DFT results

A surface Ru atom (bonded to 9 Ru, and to N of the adsorbate; 1.1 Å below the adsorbate-free surface's top heavy atom) beside intact adsorbed SiH3(NMe2) on Ru(0001)-(2×2) with 0.25 ML of O in hcp sites (adsorption density 0.99 nm⁻²) was studied in PBEsol ΔSCF on r²SCAN+rVV10 geometries (remark: its lab check passed, but had no case like this; at best metastable, as a reacted form is lower), where its Ru 3d5/2 core-level binding energy relative to E<sub>F</sub> (calibrated against one experimental peak) equals 279.68 eV and its E<sub>B</sub>(Ru 3d5/2) − E<sub>B</sub>(substrate Ru 3d5/2) equals -0.31 eV.